DFT results

crystal  system  functional  remark  log10 of the uptake rate on oxidised W over that on HfO2 (250 °C)
amorphous WO3 slab model of tungsten native oxide with 4.1 OH/nm² relative to an amorphous HfO2 slab with 6.7 OH/nm²  initial uptake of MoO2Cl2 after the inhibitor (dimethylamino)trimethylsilane (100 Pa; a full layer wherever it stays), P_prec = 10 Pa  transition-state theory on r2SCAN+rVV10 (no better than guessing on published processes)  this method missed its lab check on sticking probabilities; first steps on ideal surfaces, not a film's selectivity; one patch of a glass that a learned potential made; this approach missed its lab check on selectivity; uptake on oxidised W is rough  -13.6